Calculations on AgCd$_{2}$AlO$_{4}$ (I$\bar{4}$2m, tetragonal) with r2SCAN yield a crystallographic density D$_{x}$ of 6.14 g/cm^3, an energy relative to competing phases of 92 meV per atom and a cohesive energy of 4.11 eV per atom. Calculations on Sr3Pd (P21/c) with r2SCAN+rVV10 yield a crystallographic density D$_{x}$ of 3.95 g/cm^3, a cohesive energy of 2.90 eV per atom and a total DOS at the Fermi energy of 0.578 per eV per atom. With r2SCAN, we obtain for CsSrMnCrN$_{4}$ (P2$_{1}$, monoclinic) a crystallographic density D$_{x}$ of 4.89 g/cm^3, an energy relative to competing phases of 162 meV per atom, a cohesive energy of 4.11 eV per atom and a total DOS at the Fermi energy of 0.22 per eV per atom. With r2SCAN, we obtain for IrPt$_{6}$AuSi$_{4}$ (P$\bar{4}$3m, cubic) a crystallographic density D$_{x}$ of 14.89 g/cm^3, a cohesive energy of 5.93 eV per atom and a total DOS at the Fermi energy of 0.347 per eV per atom. With r2SCAN, we obtain for Mg$_{7}$H$_{12}$F$_{2}$ (P2$_{1}$/c, monoclinic) a crystallographic density D$_{x}$ of 1.70 g/cm^3, an energy relative to competing phases of 11 meV per atom and a cohesive energy of 2.75 eV per atom. With optB86b-vdW, we obtain for NbHg2 (I4/mmm) a crystallographic density D$_{x}$ of 13.95 g/cm^3, an energy relative to competing phases of 202 meV per atom and a total DOS at the Fermi energy of 0.50 per eV per atom. With r2SCAN, we obtain for Sr$_{2}$Ir$_{5}$Ga$_{2}$ (R$\bar{3}$m, rhombohedral) a crystallographic density D$_{x}$ of 13.01 g/cm^3, an energy relative to competing phases of 6 meV per atom, a cohesive energy of 5.48 eV per atom and a total DOS at the Fermi energy of 0.49 per eV per atom. Calculations on KTl$_{5}$In$_{6}$Se$_{12}$ (P4/nbm, tetragonal) with r2SCAN+rVV10 yield a crystallographic density D$_{x}$ of 6.68 g/cm^3, an energy relative to competing phases of 0 meV per atom and a cohesive energy of 3.27 eV per atom. With r2SCAN+rVV10, we obtain for Ca$_{3}$GeSe$_{2}$S$_{2}$ (P2$_{1}$, monoclinic) a crystallographic density D$_{x}$ of 3.54 g/cm^3 and a cohesive energy of 4.63 eV per atom. Calculations on HgAl$_{2}$SiAs$_{4}$ (I$\bar{4}$, tetragonal) with r2SCAN+rVV10 yield a crystallographic density D$_{x}$ of 5.21 g/cm^3, an energy relative to competing phases of 53 meV per atom and a cohesive energy of 3.45 eV per atom. Calculations on TlLu$_{7}$Ge$_{4}$O$_{20}$ (Pc, monoclinic) with r2SCAN yield a crystallographic density D$_{x}$ of 7.65 g/cm^3, an energy relative to competing phases of 30 meV per atom and a cohesive energy of 6.16 eV per atom. Calculations on Y$_{2}$Cu$_{2}$O$_{5}$ (Pm, monoclinic) with r2SCAN+U yield a crystallographic density D$_{x}$ of 5.10 g/cm^3 and an energy relative to competing phases of 91 meV per atom. With r2SCAN+U, we obtain for Na$_{11}$V$_{4}$O$_{16}$ (Pm, monoclinic) a crystallographic density D$_{x}$ of 2.49 g/cm^3, an energy relative to competing phases of 56 meV per atom and a total DOS at the Fermi energy of 0.36 per eV per atom. With r2SCAN+rVV10, we obtain for ZnCrO$_{4}$ (I$\bar{4}$, tetragonal) a crystallographic density D$_{x}$ of 3.11 g/cm^3, an energy relative to competing phases of 101 meV per atom and a cohesive energy of 4.51 eV per atom. With r2SCAN, we obtain for LiPt$_{3}$ (Pm$\bar{3}$m, cubic) a crystallographic density D$_{x}$ of 17.23 g/cm^3, an energy relative to competing phases of 15 meV per atom, a cohesive energy of 5.11 eV per atom and a total DOS at the Fermi energy of 0.52 per eV per atom. With r2SCAN, we obtain for V$_{5}$NiRh$_{2}$ (P$\bar{4}$m2, tetragonal) a crystallographic density D$_{x}$ of 8.24 g/cm^3, a cohesive energy of 5.15 eV per atom and a total DOS at the Fermi energy of 0.762 per eV per atom.